Simulation summary

m-HfO<sub>2</sub>, vacancy–Sn defect pair (Va<sub>O</sub>–Sn<sub>Hf</sub>), O site with Hf coordination number 3 and average bond distance 2.08 Å, supercell moment 0 μB for charge 0, 1 μB for charge -1; HISS (remark: the host also self-traps holes; such values missed their lab check); full width at half maximum of the emission band at 0 K for hole capture at charge -1 0.45 eV